First-principles data

| compound | symmetry | case | functional | remark | result |
|---|---|---|---|---|---|
| 4H-silicon carbide | - | F substitutional on C (FC) | r2SCAN | - | trap level E_t − E_v (+3/+1) 0.71 eV; trap level E_t − E_v (+1/0) 2.40 eV; trap level E_t − E_v (0/-1) 2.59 eV |
| Ga3AlN4 | Cm | Ga vacancy, site 2a at 0.25 0 0.58 | HSE06 | - | trap level E_t − E_v (0/-1) 1.58 eV; trap depth E_c − E_t (0/-1) 2.15 eV; trap level E_t − E_v (-1/-2) 2.05 eV; trap depth E_c − E_t (-1/-2) 1.68 eV; trap level E_t − E_v (-2/-3) 2.58 eV; trap depth E_c − E_t (-2/-3) 1.15 eV |
| IGZO (InGaZnO4) | P2/m | N–vacancy defect pair (NO–VZn), ordered alloy structure | r2SCAN | N_O–v_Zn(+3) can rearrange into a lower defect; the host may rearrange around N_O–v_Zn(+3); N_O–v_Zn(+2) can rearrange into a lower defect; the host may rearrange around N_O–v_Zn(+2); N_O–v_Zn can rearrange into a lower defect | trap level E_t − E_v (+3/+2) 0.65 eV |
| M'-lutetium tantalate | P2/c | Cl substitutional on O (ClO), 4g (0.25, 0.08, 0.59) | r2SCAN with HSE06 band edges | further charges may be stable | trap level E_t − E_v (+1/0) 4.84 eV; trap depth E_c − E_t (+1/0) 0.92 eV |
| wurtzite ZnSe | P63mc | interstitial Zn | r2SCAN with HSE06 band edges | further charges may be stable | trap level E_t − E_v (+2/+1) 1.39 eV; trap depth E_c − E_t (+2/+1) 1.07 eV; trap level E_t − E_v (+1/0) 1.77 eV; trap depth E_c − E_t (+1/0) 0.69 eV |
| gallium arsenide (GaAs) | - | O–O defect pair (OAs–OAs) | r2SCAN | the host may rearrange around O_As–O_As(0) | trap level E_t − E_v (+2/0) 0.04 eV |
| corundum-type Mg4Ta2O9 | P-3c1 | Mg self-interstitial (Mg_i) | r2SCAN with HSE06 band edges | further charges may be stable | trap level E_t − E_v (+2/+1) 5.00 eV; trap depth E_c − E_t (+2/+1) 0.95 eV; trap level E_t − E_v (+1/0) 5.23 eV; trap depth E_c − E_t (+1/0) 0.73 eV |
| MgO | Fm-3m | B on Mg's site next to Ga on Mg's site | r2SCAN | B_Mg–Ga_Mg(-2) has rearranged away from the named sites; B_Mg–Ga_Mg(-3) has rearranged away from the named sites; the host may rearrange around B_Mg–Ga_Mg(-3); some electrons of B_Mg–Ga_Mg(-3) may be the host's own | trap level E_t − E_v (-2/-3) 5.67 eV |